DFT results

Compound  Case  Functional  Remark  Quadrupole coupling C_Q of ¹⁷O [MHz]
low-density amorphous InGaZnO₄ (4.75 g/cm³)  O atom (bonded to 1 Ga and 2 Zn at 1.86 to 1.94 Å), sample 5, generated by quenching, no defect introduced  r2SCAN with semicore states  such values missed their lab check; a learned potential made the glass  3.34